With HSE06, we obtain for tetragonal BaSrTi2Sn4O12 (I4mm, #107) (remark: doubtful: it includes the strain energy of another functional's geometry) a ΔE_mix vs. P4mm BaTiSn2O6 and P4mm SrTiSn2O6 of 1.453 meV/atom.